Computed values

- rhombohedral BiGaO3 in R3c, at the lattice parameters of BiAlO3: r2SCAN mean distance to the closest neighbouring atom 1.988 angstrom, Ga-site bond length averaged over the 6 nearest neighbours 1.945 angstrom
- orthorhombic VSi2 (vanadium disilicide) in Cmcm, at the lattice parameters of TiSi2: r2SCAN mean distance to the closest neighbouring atom 2.497 angstrom, V-site bond length averaged over the 10 nearest neighbours 2.655 angstrom
- tetragonal Mo4WRu in P4/mmm, at the lattice parameters of Ta4WRu: r2SCAN mean distance to the closest neighbouring atom 2.776 angstrom, Mo-site bond length averaged over the 14 nearest neighbours 2.978 angstrom
- tetragonal CdMgSn in P4/nmm, at the lattice parameters of CdMnSn: r2SCAN+rVV10 mean distance to the closest neighbouring atom 2.809 angstrom, Mg-site bond length averaged over the 12 nearest neighbours 2.986 angstrom